{"compound": "α-GaN", "system": "manganese incorporated on the gallium sublattice adjacent to a native nitrogen interstitial (Mn_Ga–Nᵢ), charge 0, spin 5/2, about C1 symmetry, nucleus: N with 1 N at 1.30 Å, 1 Ga at 1.85 Å and 1 Mn at 1.89 Å, part of the defect, 1.89 Å from the atom with the most spin", "method": "DD-PBE0 on HSE06 geometries", "remark": "a state with opposed spins is lower; not HSE06's ground state", "isotropic hyperfine parameter A_iso of ¹⁴N [MHz]": 3.57, "nitrogen-14 anisotropic hyperfine parameter (A∥ − a)/2 [MHz]": 6.98, "e²Qq/h (¹⁴N) [MHz]": -1.64, "Voronoi atomic spin population ρ [electrons]": 0.519}